Simulation summary

r2SCAN + transition-state theory with r2SCAN vibrations gives NbSi2 (P6222) (stoichiometric crystal) (remark: this method missed its lab check on diffusion in compounds; a lower path may exist) a Arrhenius activation energy at 300 °C of the net-transport (not tracer) diffusivity of Si (in the basal plane) of 2.90 eV, a log10 of the net-transport (not tracer) diffusivity of Si in cm²/s at 100 °C (in the basal plane) of -40.7, a log10 of the net-transport (not tracer) diffusivity of Si in cm²/s at 300 °C (in the basal plane) of -27.1, a log10 of the net-transport (not tracer) diffusivity of Si in cm²/s at 400 °C (in the basal plane) of -23.3, a prefactor of the net-transport (not tracer) diffusivity of Si (in the basal plane) of 0.03 cm²/s and an activation volume of the net-transport (not tracer) diffusivity of Si (in the basal plane) of 1.00 atomic volumes.
r2SCAN meta-GGA gives amorphous SiO2 with one added Ir atom (charge +2, Fermi level at mid-gap, mean over cells' lowest sites) (remark: not checked against measurements; a learned potential made the glass) a solution energy (against bulk Ir) of 7.62 eV and a solution energy (against a free Ir atom) of 0.51 eV.
TASK predicts that C on Si's site near the interface of nitrided SiO2 on the polar faces of 4H-SiC (5.8 Å into the 4H-SiC from interface 1, the Si face, (0001), of 4H-SiC against nitrided SiO2, at a site bonded to 4 C) (remark: one site in one model; the same calculation in HSE06 missed its lab check) has an effective correlation energy U (charge +1) of 0.25 eV, an effective correlation energy U (charge 0) of 3.43 eV and an effective correlation energy U (charge -1) of -0.11 eV.
ωB97X-D3(BJ) gives gaseous BeI⁺ (singlet, cation of: beryllium monoiodide) a zero-point energy of 0.047 eV and a harmonic wavenumber of 759 cm-1.
rev-vdW-DF2 predicts that CH3CCH3* → CH3CCH2* + H* on the Si-terminated tetragonal WSi2(112) surface (remark: this method missed its lab check) has an activation barrier from the adsorbed reactant of 0.84 eV.
r2SCAN meta-GGA predicts that a Ga atom (bonded to 4 O at 1.80 to 1.94 Å) in amorphous InGaZnO4 (cooled at 3 K/ps) (defect-free, quenched sample 2) (remark: such values missed their lab check; a learned potential made the glass) has a quadrupole coupling C_Q of ⁷¹Ga of 18.7 MHz and a field-gradient asymmetry η of 0.45.
GGA-PBEsol gives N on Ge's site in diamond-cubic Ge (Fd-3m) (at the measured lattice, charge +1, Td symmetry, local vibrational mode: the only one, 3-fold degenerate) a harmonic wavenumber (64-site cell, one k-point) of 380 cm-1.
ωB97M-V//r2SCAN+rVV10 gives the reaction GaCl(g) → GaCl* (adsorption of a growth species) on H-covered InN(0001) surface (H on three top atoms in four, 1.30 nm² cell) (remark: not checked against measurements) an adsorption energy (negative if bound) of -1.19 eV.
RPBE predicts that pseudomorphic Zn/Pd(111) (remark: the same calculation in r2SCAN+rVV10 missed its lab check on wetting; the slab's magnetism may be an artefact) has an energy per atom to add monolayer 1 from the unstrained bulk metal (negative if it wets) of -0.65 eV, an energy per atom to add monolayer 2 from the unstrained bulk metal of -0.09 eV, an energy per atom to add monolayer 3 from the unstrained bulk metal of -0.01 eV, a change in surface energy from the first monolayer, against the bulk metal of -1.53 J/m², a binding energy per atom of the first monolayer against free atoms (positive if bound) of 1.40 eV and an energy per atom to bury the first monolayer under the substrate's top layer of -0.47 eV.
r2SCAN+rVV10 predicts that polar orthorhombic (Pca21) Hf0.5Zr0.5O2 with Al on 6.25% of the cation sites and compensating vacancies on 1.56% of the O sites (clamped to the polar phase's (111) plane at +2% biaxial strain, in its own lowest orientation, one quasi-random Hf15Zr15Al2O63 cell) (remark: not checked against measurements) has an energy relative to the polar Pca21 film of 0.0 meV per formula unit.
DFT-LDA gives wurtzite-type ZnO ((0001) film at -1% biaxial strain, uniform polarization reversal through the layered hexagonal structure) a spontaneous polarization (half the charge switched along c) of 92.6 μC/cm².
rev-vdW-DF2 predicts that COOH* dissociation to CO2* + H* on the TiN(100) surface exposing both N and Ti (remark: this method missed its lab check) has an activation barrier from the adsorbed reactant of 0.93 eV.